V3O4Se2 in P3m1; rVV10; volume: 13.1 Å³/atom
Pd10InHgSe2 in I4/mmm, +2% biaxial strain in the (001) plane; HSE06; density of states within about 0.4 eV of the Fermi level: 0.242 states/eV per atom
SSnZn in P2<sub>1</sub>/m, at the lattice parameters of HgSnS; HSE06; calculated band gap: 0.00 eV
GeI<sub>4</sub>Mn in C2/m; r2SCANh; calculated band gap: 2.98 eV
Ag<sub>10</sub>AuPt in Cm, ε_[010] = +0.8%, uniaxial; PBEsol; density of states within about 0.4 eV of the Fermi level: 0.295 states/eV per atom; energy relative to the unstrained cell: 0.565 meV/atom; uniaxial stress, positive in tension: 1.236 GPa
Pd<sub>2</sub>Sc<sub>2</sub>Sn in P4/mbm; HSE06; density of states within about 0.2 eV of the Fermi level: 0.442 states/eV per atom
Y2Cu4As5 in I4/mmm, +0.8% uniaxial strain along [110]; HISS; calculated band gap: 0.00 eV
Ni<sub>3</sub>S<sub>4</sub>Zn in P-43m; r2SCAN; volume: 16.6 Å³/atom
Cd<sub>2</sub>Hg<sub>2</sub>S<sub>3</sub>Se in Pmm2; MACE-MPA-0 (machine-learned potential); shear modulus (Hill average): 13.83 GPa; Young's modulus (Hill average): 37.73 GPa; Poisson's ratio (Hill average): 0.364; longitudinal speed of sound in a polycrystal: 3.281 km/s; transverse speed of sound in a polycrystal: 1.516 km/s; elastic Debye temperature: 168.2 K
AgCuSe<sub>4</sub>SnZn in C2, C2 ordering; PBEsol; formation energy: -0.34 eV/atom
Ag<sub>2</sub>CuLi<sub>3</sub> in Amm2, -3% (001) biaxial strain; r2SCAN+rVV10; volume: 14.5 Å³/atom
C8H10 in P21/c; DSH; calculated band gap: 7.11 eV
CePt in Cmcm; rSCAN; density of states within about 0.2 eV of the Fermi level: 2.975 states/eV per atom; mean Fermi velocity: 1.291 10⁵ m/s; spin polarisation near the Fermi level: 65.45 %; largest spin moment on one atom: 0.488 μB
Ga<sub>8</sub>HfMn<sub>3</sub> in P3m1; PBEsol+DMFT; largest lasting moment of a d shell in the paramagnet: 3.642 μB; largest instantaneous moment of a d shell: 3.764 μB
Br<sub>6</sub>CuIr in C2/m; r2SCAN+D3(BJ); magnetic moment: 0.00 μB/atom
rhodochrosite (MnCO3) in R-3c, -2% uniaxial strain along [0001]; LDA; electron effective mass: 1.50 m_e